Ba₂Ga₇Sn in P4mm / r2SCAN+rVV10 / magnetic moment per atom 0.00 μB/atom
calcium ferrite-type MgAl2O4 in Pnma / r²SCAN / magnetic moment per atom 0.00 μB/atom
Sr₇CrZr₈(BO₃)₁₆ in P-1 / r2SCAN0 (remark: the magnetic order is undecided) / magnetic moment per atom 0.05 μB/atom
Sc3Pd2In3 in P-62m / r²SCAN / magnetic moment per atom 0.00 μB/atom
BiSc2I2 in R-3m / r2SCAN+D4 / magnetic moment per atom 0.00 μB/atom
Sr₄CoNbO₈ in Cmmm / r2SCAN+rVV10 / magnetic moment per atom 0.00 μB/atom
Ag₁₆Hg₇RhGe₈O₃₂ in P1 / r²SCAN (remark: the magnetic order is undecided) / magnetic moment per atom 0.02 μB/atom
Zn₄BeS₅ in I-4m2 / r2SCAN+rVV10 / magnetic moment per atom 0.00 μB/atom
CaLa₅Sn₃ in Pnma / r²SCAN / magnetic moment per atom 0.55 μB/atom
HoCoSi in P4/nmm / revTPSS (remark: 4f moments left out) / magnetic moment per atom 0.00 μB/atom
Sr2CdWO6 in P21/c / HSE06 / magnetic moment per atom 0.00 μB/atom
FeGa7Al24N32 in Cm / r2SCANh (remark: the magnetic order is undecided) / magnetic moment per atom 0.08 μB/atom
In₇AlAs₈ in F-43m / HSE06+D3 / magnetic moment per atom 0.00 μB/atom
TiRh₈ in I4/mmm / r²SCAN / magnetic moment per atom 0.00 μB/atom
Ba₃Co₂O₇ in Ccce / r²SCAN (remark: the magnetic order is undecided) / magnetic moment per atom 0.50 μB/atom
Zn2Ge3O8 in P4332 / HSE06 / magnetic moment per atom 0.00 μB/atom
Co(SCN)₂ in C2/m / r2SCAN+U / magnetic moment per atom 0.00 μB/atom
Ti2NbTl in P4/mmm / r²SCAN / magnetic moment per atom 0.00 μB/atom
B2 ScZn in Pm-3m / r²SCAN / magnetic moment per atom 0.00 μB/atom
Mg₂Ge₂AsP₃ in C2 / HSE06 / magnetic moment per atom 0.00 μB/atom
CdSiN₂ in I-42d / r2SCAN+rVV10 / magnetic moment per atom 0.00 μB/atom
YTiSbO6 in P312 / r²SCAN / magnetic moment per atom 0.00 μB/atom
Cd₈Si₈Sb₁₅O in C2 / HSEsol (remark: the magnetic order is undecided) / magnetic moment per atom 0.02 μB/atom
Sc₄BSe₃ in Cmmm / r²SCAN / magnetic moment per atom 0.00 μB/atom
2H delafossite CuAlO₂ / HSE06 / magnetic moment per atom 0.00 μB/atom
Mg₁₆Cr₇PN₂₄ in Pm / r²SCAN (remark: the magnetic order is undecided) / magnetic moment per atom 0.15 μB/atom
Sr₃AlSbO₇ in I4mm / r²SCAN / magnetic moment per atom 0.00 μB/atom
millerite (NiS) in R3m / r²SCAN / magnetic moment per atom 0.00 μB/atom
Pr₇YNi₈Bi₈ in F-43m / HSE06 (remark: 4f moments left out) / magnetic moment per atom 0.00 μB/atom
Cu₂BeGeS₄ in I-4 / r²SCAN / magnetic moment per atom 0.00 μB/atom
Mg₂SeS in P-4m2 / HSE06 / magnetic moment per atom 0.00 μB/atom
Ge2Se3 in R-3m / r2SCAN+rVV10 / magnetic moment per atom 0.00 μB/atom